Calculated properties

Ti3CrCo2 [Cmmm], (131) surface, no spin by r²SCAN → work function Φ 4.43 eV
Co₃FeTb₂ [#166], (101̄1) facet by r²SCAN → work function Φ 2.71 eV
delta-tantalum nitride [#225], (100) facet by r2SCAN+rVV10 → work function Φ 2.95 eV [expt.: TaN (phase not stated): work function 4.3 eV (film, approximate, gate metal)]
MnHf₂Si₂ [#12], (201̄) facet by r²SCAN → work function Φ 3.72 eV
molybdenum borocarbide (Mo₂BC) [#63], (111) facet by r²SCAN → work function Φ 4.48 eV
Ta2VC2 [R-3m], (0001) surface by r²SCAN → work function Φ 4.85 eV
ordered Hf₀.₅Zr₂.₅Si₂ [#83], (100) facet by r²SCAN → work function Φ 3.59 eV
manganese distannide (MnSn₂) [#140], (111) facet by r²SCAN → work function Φ 4.15 eV
Y5Te3 [Pnma], (010) surface by r²SCAN → work function Φ 3.12 eV
Pt₄Fe₅ [#139], (105) facet by r²SCAN → work function Φ 4.57 eV
ZrHf₂N₂ [#166], (011̄8) facet by r2SCAN+rVV10 → work function Φ 2.86 eV
Cu24Al5 [I-43m], (110) surface by r²SCAN → work function Φ 4.57 eV